## KTl₂UBr₈ (P2/m)
r2SCAN+rVV10 results
formation enthalpy: -1.3 eV per atom

## Sc₈Sn (I4/mmm)
r2SCAN meta-GGA results
formation enthalpy: -0.2 eV per atom

## PtAu₂ (I4/mmm)
r2SCAN meta-GGA results
formation enthalpy: 0.0 eV per atom

## Mg₃Mn₃O₄(BO₃)₂ (P1)
r2SCAN+U results
formation enthalpy: -2.6 eV per atom

## Hf₂FeAl₃ (R3̄m)
r2SCAN meta-GGA results
formation enthalpy: -0.5 eV per atom

## TaWGe (P6̄2m)
r2SCAN meta-GGA results
formation enthalpy: -0.2 eV per atom

## V₄FeRu₃ (Pmmm)
r2SCAN meta-GGA results
formation enthalpy: -0.3 eV per atom

## Ca₄BiAsI₂ (P2/m)
r2SCAN+rVV10 results
formation enthalpy: -1.5 eV per atom

## Sc₃Pd₂Zn₉ (Immm)
r2SCAN meta-GGA results
formation enthalpy: -0.4 eV per atom

## Sr₃Au₄In₂ (C2/m)
r2SCAN meta-GGA results
formation enthalpy: -0.7 eV per atom

## RaCo₂P₂ (I4/mmm)
r2SCAN meta-GGA results
formation enthalpy: -0.8 eV per atom

## Li₂CuAl₂ (R3̄m)
r2SCAN meta-GGA results
formation enthalpy: -0.3 eV per atom

## C10H16O4 (P-1)
r2SCAN+rVV10 results
formation enthalpy: -0.4 eV per atom

## Mg₁₆CuAl₁₂ (Cm)
r2SCAN meta-GGA results
formation enthalpy: 0.0 eV per atom

## Ag₈ZnGa₂ (C2/m)
r2SCAN meta-GGA results
formation enthalpy: 0.0 eV per atom

## Ti₃ZnGa₄ (Pmna)
r2SCAN meta-GGA results
formation enthalpy: -0.4 eV per atom

## Tl5Nb2S4Cl9 (Immm)
r2SCAN+rVV10 results
formation enthalpy: -1.3 eV per atom

## BaSr₄U₃O₁₄ (Cmce)
r2SCAN meta-GGA results
formation enthalpy: -3.4 eV per atom

## La₄P₃Te (P6₃/mmc)
r2SCAN+rVV10 results
formation enthalpy: -1.9 eV per atom

## Cs₃LiIrO₄ (C2/c)
r2SCAN meta-GGA results
formation enthalpy: -1.5 eV per atom

## Ba₇Pd₂In₂ (Cmmm)
r2SCAN meta-GGA results
formation enthalpy: -0.4 eV per atom

## La₃PtIn (C2/m)
r2SCAN meta-GGA results
formation enthalpy: -0.8 eV per atom

## C₂₀H₂₄N₂O₁₄Rb₂ (P1̄)
r2SCAN+rVV10 results
formation enthalpy: -0.7 eV per atom

## Mg₆GaSn₅ (P2/m)
r2SCAN meta-GGA results
formation enthalpy: -0.1 eV per atom

## La₂CdB₁₀O₁₉ (C2)
r2SCAN meta-GGA results
formation enthalpy: -2.8 eV per atom

## TaVPdAu (P4mm)
r2SCAN meta-GGA results
formation enthalpy: -0.2 eV per atom

## AgNiF₆ (P2₁/c)
r2SCAN+U results
formation enthalpy: -1.5 eV per atom

## SrCaLa₂Ni (P4/mmm)
r2SCAN meta-GGA results
formation enthalpy: -0.1 eV per atom

## RbBa(CO3)F (P-6m2)
r2SCAN meta-GGA results
formation enthalpy: -2.6 eV per atom

## YB (Cmcm)
r2SCAN+rVV10 results
formation enthalpy: -0.5 eV per atom

## Cs₂CdHfS₄ (Fddd)
r2SCAN+rVV10 results
formation enthalpy: -1.5 eV per atom

## Ba₃Au₄Bi₂ (C2/m)
r2SCAN+rVV10 results
formation enthalpy: -0.8 eV per atom